DFT (r2SCAN) gives hexagonal AlN in P6_3mc (wurtzite-type, stretched along [0001] with transverse and shear stresses relaxed to zero) a stored elastic energy at 1% elongation of 1.1 meV/atom, a stored elastic energy at 2.5% elongation of 7.1 meV/atom, a stored elastic energy at 5% elongation of 28.8 meV/atom, a stored elastic energy at 7.5% elongation of 64.5 meV/atom, a stored elastic energy at 10% elongation of 112.9 meV/atom and a stored elastic energy at 12.5% elongation of 171.6 meV/atom.